Simulation summary

formula & method & remark & formation energy (against CH4(g) and H2(g)) [eV] \\
\hline
Ru(10-15) with adsorbed CH3C(CH)C(CH2)CH2 & r²SCAN+rVV10//rev-vdW-DF2 & the same calculation in rev-vdW-DF2 missed its lab check & 3.97 \\